HSE06 with spin-orbit coupling gives HgBeTe2 (No. 122) a conduction-band density of states mass m$_{d}$* on the n-type side of 0.39 m_0 and a calculated E$_{g}$^dir − E$_{g}$ of 0.00 eV.